Within r2SCAN+rVV10, a TaS2(0001) (P63/mmc)/ScF3(100) (Pm-3m) junction, lattice match 2 (remark: this method failed a lab check: work of separation) is found to have an ideal work of separation (W_sep) of 0.145 J/m2. Within r2SCAN+rVV10 with HSE06 band edges, a CaMnO3(001) (Pnma)/Cu3VS4(110) (P-43m) stack is found to have a valence band offset (CaMnO3 relative to Cu3VS4) of -1.66 eV and a conduction band offset (CaMnO3 relative to Cu3VS4) of -1.76 eV. Within r2SCAN+rVV10 with HSE06 band edges, an AgCu2PS4(010) (Pmn21)/HfO2(111) (P21/c) stack is found to have a valence band offset (AgCu2PS4 relative to HfO2) of 2.36 eV and a conduction band offset (AgCu2PS4 relative to HfO2) of -0.816 eV. an Al(111) (Fm-3m)/LaMg2(111) (Fd-3m) junction was studied in r2SCAN+rVV10, where its ideal work of separation (W_sep) equals 1.98 J/m2, its shortest interfacial contact distance equals 2.81 Å and its ΔΦ (Al relative to LaMg2) equals 1.02 eV.